4H-SiC (P63mc), C on Si's site next to vanadium (V, which isn't a vacancy) on Si's site, 4H polytype, charge +1, Cs symmetry, atom: the defect's C, with 4 C as neighbours; DFT (r2SCAN) (remark: the defect has a further local mode, which wasn't calculated); on-site force constant (stiffest axis, with all other atoms held): 21.2 eV/Å²; on-site force constant (middle axis, with all other atoms held): 20.7 eV/Å²; on-site force constant (softest axis, with all other atoms held): 20.2 eV/Å²